We ran r²SCAN+rVV10 on C15H9N3O2 in P-1, no. 2 and found that its Pugh ratio (K/G) is 2.21, its compressional wave velocity is 3.78 km/s, its sound velocity v_T (shear mode) is 2.01 km/s, its v_m is 2.24 km/s, its θ_Debye is 316 K and its amorphous limit of the lattice thermal conductivity is 0.97 W m-1 K-1.
When Mn3Au4 in I4/mmm is calculated with r2SCAN (remark: metallic, and in good metals electrons carry most of the heat), the Pugh ratio (K/G) is 3.46, the compressional wave velocity is 3.48 km/s, the sound velocity v_T (shear mode) is 1.59 km/s, the v_m is 1.79 km/s, the θ_Debye is 210 K and the amorphous limit of the lattice thermal conductivity is 0.57 W m-1 K-1.
When HfRuPtGa in I-4m2 is calculated with r2SCAN (remark: metallic, and in good metals electrons carry most of the heat), the Pugh ratio (K/G) is 2.50, the compressional wave velocity is 4.74 km/s, the sound velocity v_T (shear mode) is 2.42 km/s, the v_m is 2.71 km/s, the θ_Debye is 323 K and the amorphous limit of the lattice thermal conductivity is 0.85 W m-1 K-1.
We ran r2SCAN on PdPt2Si2Sr in P-3m1, no. 164 (remark: metallic, and in good metals electrons carry most of the heat) and found that its Pugh ratio (K/G) is 2.59, its compressional wave velocity is 4.27 km/s, its sound velocity v_T (shear mode) is 2.15 km/s, its v_m is 2.41 km/s, its θ_Debye is 271 K and its amorphous limit of the lattice thermal conductivity is 0.68 W m-1 K-1.